{"formula": "BeLi₂O₂", "sg": "I4̄2d", "xc": "r2SCAN", "D_calc [g/cm³]": 2.50, "formation energy with respect to competing phases [meV/atom]": 85, "cohesive energy [eV per atom]": 4.83}
{"formula": "Co₅Na₂O₁₀", "sg": "C2/m", "xc": "r2SCAN+U", "D_calc [g/cm³]": 4.40, "formation energy with respect to competing phases [meV/atom]": 23}